DFT results

Formula	Symmetry	Functional	Result
N3 Sb1	R3	HSEsol	calculated direct band gap 1.623 eV
Li2CdSiTe4	I-42m	DFT-PBEsol	elastic modulus C$_{33}$ 35.06 GPa; elastic modulus C$_{44}$ 9.32 GPa; Poisson's ratio from the Hill-averaged bulk and shear moduli 0.344; polycrystalline P-wave velocity 3.053 km/s; speed of sound (shear waves, polycrystal) 1.488 km/s; Debye temperature (elastic) 160.7 K